Computed values

TASK predicts that interstitial O near the interface of Al2O3 on cation-terminated In0.5Ga0.5As(001) (0.7 Å into the In0.5Ga0.5As from interface 2, the lower cation-terminated (001) face of In0.5Ga0.5As against Al2O3, bonded to 1 As + 1 In at charge +2, bonded to 1 Al + 1 Ga + 1 In at charge -2) (remark: one site in one model; one charge is only metastable; the same calculation in HSE06 missed its lab check) has a (+2/+1) charge transition level above the VBM of In0.5Ga0.5As of -0.66 eV and a (+1/0) charge transition level above the VBM of In0.5Ga0.5As of -0.46 eV.